Relaxed structures from a DFT study of the gas-phase oxidative addition Mo(CH2CHCHCH2)2 + Si2H6 → Mo(CH2CHCHCH2)2(SiH3)2

They can include metastable forms and fragments. Learned potentials proposed many of the starting structures.

A free molecule (8 C, 18 H, 1 Mo and 2 Si atoms, singlet), relaxed in ωB97X-D3(BJ):
29
pbc="F F F"
Mo -0.207 -0.2 -0.102
C -0.011 -1.718 1.544
H 0.744 -1.429 2.282
H -0.908 -2.15 1.996
C 0.412 -2.311 0.302
H -0.116 -3.139 -0.177
C 1.489 -1.667 -0.343
H 1.783 -1.972 -1.351
C 2.026 -0.499 0.286
H 2.281 -0.545 1.349
H 2.732 0.096 -0.301
C -1.23 1.619 -0.949
H -1.413 2.5 -0.327
H -2.089 1.354 -1.575
C 0.093 1.52 -1.512
H 0.864 2.281 -1.376
C 0.36 0.333 -2.233
H 1.377 0.133 -2.582
C -0.667 -0.648 -2.279
H -0.403 -1.637 -2.668
H -1.698 -0.349 -2.479
Si 0.697 1.555 1.416
H -0.246 2.67 1.798
H 1.154 1.02 2.733
H 1.858 2.304 0.852
Si -1.845 0.383 1.43
H -2.032 -0.708 0.221
H -2.177 -0.29 2.715
H -2.828 1.492 1.332

The reactants' complex (8 C, 18 H, 1 Mo and 2 Si atoms, triplet), relaxed in ωB97X-D3(BJ):
29
pbc="F F F"
Mo 0.61 0.11 -0.111
C -0.76 -0.315 -1.768
H -0.168 -0.649 -2.63
H -1.669 -0.906 -1.611
C -0.852 1.091 -1.484
H -1.785 1.552 -1.152
C 0.324 1.889 -1.515
H 0.264 2.897 -1.093
C 1.582 1.324 -1.802
H 2.473 1.934 -1.635
H 1.683 0.551 -2.571
C 2.72 -0.709 0.28
H 2.813 -0.539 1.359
H 3.581 -0.393 -0.312
C 1.907 -1.759 -0.21
H 2.107 -2.202 -1.19
C 0.673 -2.058 0.427
H -0.021 -2.748 -0.058
C 0.284 -1.349 1.604
H 1.037 -1.092 2.358
H -0.687 -1.609 2.031
Si -3.015 -0.074 1.115
H -4.028 0.127 2.191
H -3.62 0.404 -0.159
H -2.789 -1.54 0.976
Si -1.038 1.1 1.562
H -1.438 2.53 1.362
H -0.75 0.961 3.015
H 0.561 1.471 1.021
